a-InGaZnO₄ obtained at a quenching rate of 270 K ps⁻¹, In atom (bonded to 5 O; to 6 O without the defect; 2.50 Å from the defect) at an O vacancy holding one H (charge +1; as H on metal; the missing O was bonded to 2 In and 1 Ga; nearest metals Ga at 1.9 Å, In at 2.1 Å, In at 2.5 Å, Ga at 3.5 Å and In at 3.5 Å) by HSE06 on r²SCAN geometries (remark: such values missed their lab check, which had only other elements; a learned potential made the glass) => C_Q(¹¹⁵In) 293 MHz
Mg-doped wurtzite Al₀.₇₅Sc₀.₂₅N with 12.5% cation substitution and compensating N vacancies on 4.17% of N sites, zero stress, one Al₃₀Sc₁₂Mg₆N₄₆ special quasirandom structure (SQS), single-domain by LDA (remark: not checked against measurements) => piezoelectric modulus e33 2.80 C/m², piezoelectric modulus e31 -0.70 C/m², piezoelectric modulus e15 -0.24 C/m², e31,f piezoelectric coefficient of a substrate-clamped film -2.73 C/m²
amorphous oxide with a metal composition of In:Ga:Zn = 2:1:2, Zn atom (bonded to 4 O; 3.76 Å from the defect) at an O vacancy (charge 0; the missing O was bonded to 2 Ga and 1 Zn; nearest metals Ga at 1.4 Å, Ga at 1.7 Å, Zn at 2.0 Å, Zn at 3.0 Å and In at 3.2 Å) by r2SCAN (remark: such values missed their lab check; a learned potential made the glass) => C_Q(⁶⁷Zn) -21.5 MHz, asymmetry parameter of the nuclear quadrupole interaction 0.67
single ruthenium adatom on ruthenium (0001) with nickel on a quarter of the top-layer lattice sites by RPBE (remark: the same calculation in r2SCAN+rVV10 missed its lab check on metal adatoms; the added element's arrangement is assumed) => E_ad, free-atom reference (negative for exothermic adsorption) -4.950 eV